{"compound": "MgCu₄P₂", "space_group": "P4₂/mnm", "method": "HSE06", "remark": "doubtful: it includes the strain energy of another functional's geometry", "ΔH_f [eV/atom]": -0.28}
{"compound": "BaPtGa₂", "space_group": "R3̄m", "method": "r²SCAN-L", "remark": "doubtful: it includes the strain energy of another functional's geometry", "ΔH_f [eV/atom]": -0.71}
{"compound": "NbRhP", "space_group": "Pnma", "method": "PET-MAD-S 1.6 (machine-learned potential)", "ΔH_f [eV/atom]": -0.98}
{"compound": "Co2AlSi", "space_group": "P4/mmm", "method": "PBEsol", "ΔH_f [eV/atom]": -0.64}
{"compound": "Sr₂SbBr", "space_group": "R3̄m", "method": "r²SCAN", "ΔH_f [eV/atom]": -1.75}
{"compound": "Ba₂As₅P", "space_group": "Cm", "method": "PET-OMat-S (machine-learned potential)", "ΔH_f [eV/atom]": -0.60}
{"compound": "monoclinic lanthanum tantalate", "space_group": "P2₁/c", "method": "r²SCAN+rVV10", "ΔH_f [eV/atom]": -3.57}
{"compound": "Ba₆ScPbO₂", "space_group": "Fm3̄m", "method": "LDA", "ΔH_f [eV/atom]": -1.17}
{"compound": "Ca4Cd3Ag", "space_group": "Im-3m", "method": "LDA", "remark": "doubtful: it includes the strain energy of another functional's geometry", "ΔH_f [eV/atom]": -0.34}
{"compound": "FeCo₇", "space_group": "P6̄m2", "method": "r²SCAN", "ΔH_f [eV/atom]": 0.02}
{"compound": "ruthenium trioxide", "space_group": "P6₃22", "method": "PBEsol", "ΔH_f [eV/atom]": -0.85}
{"compound": "Hf₃ZrFe₄Cu₂", "space_group": "P1", "method": "r²SCAN+rVV10", "ΔH_f [eV/atom]": 0.11}
{"compound": "Zr₂ZnAl", "space_group": "Amm2", "method": "LDA", "remark": "doubtful: it includes the strain energy of another functional's geometry", "ΔH_f [eV/atom]": -0.35}
{"compound": "CdHg₂Se₂Te", "space_group": "Cmc2₁", "method": "r²SCAN+D3(BJ)-ATM", "remark": "doubtful: it includes the strain energy of another functional's geometry", "ΔH_f [eV/atom]": -0.35}
{"compound": "K₂LiGaAs₂", "space_group": "Cmce", "method": "PBEsol", "ΔH_f [eV/atom]": -0.59}
{"compound": "LiC₂HO₂", "space_group": "P1̄", "method": "vdW-DF-C09", "remark": "doubtful: it includes the strain energy of another functional's geometry", "ΔH_f [eV/atom]": -1.04}
{"compound": "Mg₂CdZnO₄", "space_group": "Cm", "method": "r²SCAN", "ΔH_f [eV/atom]": -2.10}
{"compound": "RbTlO", "space_group": "C2/m", "method": "r²SCAN", "ΔH_f [eV/atom]": -1.08}
{"compound": "Ta₃Mo₄Cr", "space_group": "P4/mmm", "method": "r²SCAN", "ΔH_f [eV/atom]": -0.07}
{"compound": "La₂In", "space_group": "Pnma", "method": "SevenNet-0 (machine-learned potential)", "ΔH_f [eV/atom]": -0.40}
{"compound": "Fe₁₄CoNi", "space_group": "I4/mmm", "method": "SevenNet-0 (machine-learned potential)", "ΔH_f [eV/atom]": -0.05}
{"compound": "CrIr3", "space_group": "Pmmn", "method": "PBEsol", "ΔH_f [eV/atom]": -0.21}
{"compound": "Ba₂IrCuS₆", "space_group": "I4/m", "method": "r²SCAN", "remark": "doubtful: it includes the strain energy of another functional's geometry", "ΔH_f [eV/atom]": -1.07}
{"compound": "Ru₂Co₄NiPtAl₈", "space_group": "I4/mmm", "method": "LDA", "ΔH_f [eV/atom]": -0.71}
{"compound": "Sr₅SnSe₆", "space_group": "C2/m", "method": "LDA", "remark": "doubtful: it includes the strain energy of another functional's geometry", "ΔH_f [eV/atom]": -1.93}
{"compound": "MgSn₃PbSe₅", "space_group": "Cm", "method": "optB88-vdW", "remark": "doubtful: it includes the strain energy of another functional's geometry", "ΔH_f [eV/atom]": -0.72}
{"compound": "TiTa", "space_group": "Cmmm", "method": "PBEsol", "ΔH_f [eV/atom]": 0.08}
{"compound": "SrHfPd2", "space_group": "P4/mmm", "method": "HSE06", "remark": "doubtful: it includes the strain energy of another functional's geometry", "ΔH_f [eV/atom]": -0.72}
{"compound": "Cd₂Zn₃S₃Se₂", "space_group": "R3m", "method": "PET-MAD-S 1.6 (machine-learned potential)", "ΔH_f [eV/atom]": -0.86}
{"compound": "NiBiSe", "space_group": "P2₁3", "method": "optB86b-vdW", "remark": "doubtful: it includes the strain energy of another functional's geometry", "ΔH_f [eV/atom]": -0.27}
{"compound": "Ba₈Mg", "space_group": "I4/mmm", "method": "OFR2", "remark": "doubtful: it includes the strain energy of another functional's geometry", "ΔH_f [eV/atom]": 0.03}
{"compound": "HgZn4S3Te2", "space_group": "R3m", "method": "r²SCAN", "ΔH_f [eV/atom]": -0.59}